optB88-vdW//rev-vdW-DF2 run on c-C(CH3)(NCH3)N(CH3)Si/Ru(10-11) (remark: the same calculation in rev-vdW-DF2 missed its lab check; a pose with a barely broken bond is lower; some starts fell apart, so it may be short-lived) finished: ΔE_form (ref. CH4(g), NH3(g), SiH4(g), H2(g)) = 0.85 eV
DFT-HSE06 run on interstitial Cl in a-InGaZnO4 at a reduced density of 5.53 g/cm³, site with chloride when q = -1, Cl–Zn bond lengths 2.27 and 2.49 Å, n-type limit with EF at the CBM, vs. 1/2 Cl2 (remark: a learned potential made the glass; not checked against measurements; one site in one model) finished: defect formation energy E^f[X^q] for q = -1 = -1.44 eV
optB88-vdW//rev-vdW-DF2 run on Al(acac) adsorbed on Mo(110), acac: acetylacetonate (remark: the same calculation in rev-vdW-DF2 missed its lab check) finished: formation energy relative to Al(s), CH4(g), H2O(g) and H2(g) = 1.36 eV
rev-vdW-DF2 run on c-CCHCHCHCH/Rh(211) (remark: this method missed its lab check) finished: E_form using CH4 gas and H2 gas as references = 4.16 eV